{"formula": "Cmcm Ta3N5(001) on Cmc21 Si2N2O(110)", "xc": "r2SCAN+rVV10 with HSE06 band edges", "VBM of the film relative to the substrate [eV]": 1.13, "CBM of the film relative to the substrate [eV]": -3.28}
{"formula": "junction between β-Ga1.75In0.25O3 and β-Al0.75In0.5Ga0.75O3, strained to β-Ga2O3 (−201)", "xc": "a dielectric-dependent hybrid + SOC", "remark": "this method failed a lab check: barrier for holes", "VBM of the first layer relative to the second layer [eV]": -0.149}
{"formula": "Ge/Al0.5625Ga0.4375As0.75P0.25 on Ge(110)", "xc": "HSE06 + SOC", "VBM of the first layer relative to the second layer [eV]": 1.046, "computed bandgap of the first layer [eV]": 0.716, "computed bandgap of the second layer [eV]": 1.965}
{"formula": "Zn in place of Al, Ga or In at the interface of In0.5Al0.5As on In0.5Ga0.5As(001)", "case": "0.72×10¹⁴ per cm²", "xc": "r²SCAN", "segregation energy E_seg from the In0.5Ga0.5As interior [eV]": 0.03, "segregation energy E_seg from the In0.5Al0.5As interior [eV]": -0.16}
{"formula": "a-Dy2Si2O7/SiGe3 heterojunction", "xc": "dielectric-dependent PBE0", "remark": "a learned potential made the glass; this method failed its lab check; 4f levels left out", "computed E_g,ins [eV]": 7.259}
{"formula": "film of V3Sn(111) on Pd3P2S8(0001)", "xc": "r2SCAN+rVV10", "remark": "this method failed a lab check: work of separation", "work of separation (WoS) [J/m^2]": 3.24}
{"formula": "ilmenite-type CaSnO3(01-12) on top of V2O5(001)", "xc": "r2SCAN+rVV10 with HSE06 band edges", "VBM of the film relative to the substrate [eV]": 1.31, "CBM of the film relative to the substrate [eV]": 3.28}
{"formula": "Si2N2O(010) on top of BeO(11-20)", "xc": "r2SCAN+rVV10 with HSE06 band edges", "VBM of the film relative to the substrate [eV]": 1.84, "CBM of the film relative to the substrate [eV]": -1.10}
{"formula": "a-Sc0.7Tm0.3O1.5/4H-SiC heterojunction", "xc": "dielectric-dependent PBE0", "remark": "a learned potential made the glass; 4f levels left out", "computed E_g,ins [eV]": 5.897}
{"formula": "film of Sb(0001) on ZrO2(101) (tetragonal zirconia structure)", "xc": "r2SCAN+rVV10", "remark": "this method failed a lab check: a work of adhesion's change between two substrates", "interfacial cleavage energy [J/m^2]": 0.32, "interfacial work of adhesion (bounded above by 2γ of the metal) [J/m^2]": 0.32, "contact angle [deg]": 86}
{"formula": "junction between Si0.59375Ge0.28125Sn0.125 and Si0.21875Ge0.6875Sn0.09375, strained to Si0.15625Ge0.84375 (001)", "xc": "HSE06 + SOC", "CBM of the second layer relative to the first layer [eV]": 0.209, "VBM of the first layer relative to the second layer [eV]": -0.326, "computed bandgap of the first layer [eV]": 0.811, "computed bandgap of the second layer [eV]": 0.694}
{"formula": "film of BaSnO3(100) on tetragonal ZrO2(001)", "xc": "r2SCAN+rVV10", "work of separation (WoS) [J/m^2]": 1.47, "minimum interfacial distance [Å]": 1.98, "potential step due to the interface dipole [eV]": -0.93}
{"formula": "film of RhSi(100) on Bi12SiO20(100)", "xc": "r2SCAN+rVV10", "minimum interfacial distance [Å]": 1.73, "potential step due to the interface dipole [eV]": 0.43}
{"formula": "BaSrTi2O6(110) [perovskite (100)] on top of Ge(100)", "xc": "r2SCAN+rVV10 with HSE06 band edges", "VBM of the film relative to the substrate [eV]": -3.11, "CBM of the film relative to the substrate [eV]": -0.48}
{"formula": "film of SrHfO3(001) on MgAl2O4(110)", "xc": "r2SCAN+rVV10", "work of separation (WoS) [J/m^2]": 2.94, "minimum interfacial distance [Å]": 1.81, "potential step due to the interface dipole [eV]": -0.35}
{"formula": "GeAsSe(001) on top of ScAlN2(010) [wurtzite (10-10)]", "xc": "r2SCAN+rVV10 with HSE06 band edges", "VBM of the film relative to the substrate [eV]": 0.39, "CBM of the film relative to the substrate [eV]": -1.54}
{"formula": "TiPt8 contact on CdSe(0001)", "xc": "r²SCAN", "interface energy [J/m^2]": 0.76}
{"formula": "film of Sn(100) on BaF2(111) (fluorite structure)", "xc": "r2SCAN+rVV10 with HSE06 band edges", "electron Schottky barrier [eV]": 3.52}
{"formula": "film of Al(110) on InGaP2(112) [zincblende (110)]", "xc": "r2SCAN+rVV10", "minimum interfacial distance [Å]": 2.36, "potential step due to the interface dipole [eV]": -0.60}
{"formula": "film of HfW2(111) on InSb(111)A", "xc": "r2SCAN+rVV10", "minimum interfacial distance [Å]": 2.80}
{"formula": "PtGe2 on InAlAs2(110)", "xc": "r²SCAN", "interface energy [J/m^2]": 0.55}
{"formula": "film of Cu3Sn(100) on Cr2AlC(0001)", "xc": "r2SCAN+rVV10", "work of separation (WoS) [J/m^2]": 4.23, "minimum interfacial distance [Å]": 2.63, "contact potential difference [eV]": -0.03}
{"formula": "film of Ir(110) on Cu3Al(021)", "xc": "r2SCAN+rVV10", "work of separation (WoS) [J/m^2]": 4.49, "minimum interfacial distance [Å]": 2.40, "contact potential difference [eV]": 0.14}
{"formula": "P63/mmc InSe(0001) on R3m MoS2(0001)", "xc": "r2SCAN+rVV10", "work of separation (WoS) [J/m^2]": 0.24, "minimum interfacial distance [Å]": 3.38, "potential step due to the interface dipole [eV]": 0.03}
{"formula": "crystalline Pt3Au/a-HfSiO4 interface", "xc": "r²SCAN", "remark": "a learned potential made the glass; this method failed its lab check", "metal gate effective work function [eV]": 5.652}
{"formula": "film of HfW2(111) on FeSe2(010)", "xc": "r2SCAN+rVV10", "remark": "this method failed a lab check: work of separation", "work of separation (WoS) [J/m^2]": 3.49}
{"formula": "Mo3Nb/a-HfO2 interface", "xc": "r2SCAN with HSE06 band edges", "remark": "a learned potential made the glass; doubtful", "hole Schottky barrier [eV]": 4.018}
{"formula": "MgI2(0001) covered by Nb3Ge(111)", "xc": "r2SCAN+rVV10 with HSE06 band edges", "remark": "this method failed a lab check: a barrier's change between two metals on one substrate", "electron Schottky barrier [eV]": 0.35, "hole Schottky barrier [eV]": 3.79}
{"formula": "ScAlN2(010) [wurtzite (10-10)] on top of Ba2ZrS4(001)", "xc": "r2SCAN+rVV10 with HSE06 band edges", "VBM of the film relative to the substrate [eV]": 0.81, "CBM of the film relative to the substrate [eV]": 3.65}
{"formula": "RhTe contact on AlN(0001)", "xc": "r2SCAN with HSE06 band edges", "remark": "this method failed its lab check", "electron Schottky barrier [eV]": 1.95, "hole Schottky barrier [eV]": 3.66}
{"formula": "film of AlInN2(110) [wurtzite (10-10)] on Ga2Te5(100)", "xc": "r2SCAN+rVV10", "work of separation (WoS) [J/m^2]": 0.74, "minimum interfacial distance [Å]": 2.11, "potential step due to the interface dipole [eV]": -1.43}
{"formula": "β-AlIn0.5Ga0.5O3/β-Al0.25Ga1.75O3 on β-Al0.25Ga1.75O3(010)", "xc": "a dielectric-dependent hybrid + SOC", "CBM of the second layer relative to the first layer [eV]": 0.236, "computed bandgap of the first layer [eV]": 5.156, "computed bandgap of the second layer [eV]": 5.310}